r²SCAN run on orthorhombic Sr2Au3Al (#25) finished: hyperbolic bandwidth = 0.43 eV, ⟨ε_2^inter⟩ (800–2500 nm) = 32
r²SCAN run on orthorhombic Y2Pd2In (#65) finished: hyperbolic bandwidth = 0.00 eV, ⟨ε_2^inter⟩ (800–2500 nm) = 28
r²SCAN run on monoclinic Mg2PdGa2 (#12) finished: hyperbolic bandwidth = 0.00 eV, ⟨ε_2^inter⟩ (800–2500 nm) = 42
r²SCAN run on orthorhombic HgPdIr2O6 (#65) finished: hyperbolic bandwidth = 0.04 eV, ⟨ε_2^inter⟩ (800–2500 nm) = 9.8
r²SCAN run on tetragonal Pd2PtZn5 (#139) finished: hyperbolic bandwidth = 0.00 eV, ⟨ε_2^inter⟩ (800–2500 nm) = 53
r²SCAN run on orthorhombic Ti2AuZn (#47) finished: hyperbolic bandwidth = 0.00 eV, ⟨ε_2^inter⟩ (800–2500 nm) = 33
r²SCAN run on triclinic Mg2Ga5Al2 (#2) finished: hyperbolic bandwidth = 0.00 eV, ⟨ε_2^inter⟩ (800–2500 nm) = 62
r²SCAN run on monoclinic AgPd2Te2 (#12) finished: hyperbolic bandwidth = 0.00 eV, ⟨ε_2^inter⟩ (800–2500 nm) = 30